Task: estimate the transition-state theory on HSE06-D3(BJ)//r²SCAN+rVV10 result for H2 adsorbed on a full inhibitor layer of octylphosphonic acid (bound by OctPO3H2 + OH* → PC8H18O3* + H2O; 0.7 per nm²) on SiOCH, modeled as methylated amorphous SiO2 with 2.8 Si-CH3 and 1.4 OH per nm² (1.45 nm² cell, gas at 10 Pa) (remark: r2SCAN+rVV10 missed its lab check on layers' densities and losses; one patch of a glass that a learned potential made; the slab may have a lower form).
Answer: lg θeq for molecular adsorption at 250 °C, with no reactions considered -7.0